Simulation summary

Ag$_3$Cu$_2$ in P4/mmm, #123, (101) surface plane, 11.1 Å thick film
functional: DFT (PBEsol)
vacuum work function: 4.40 eV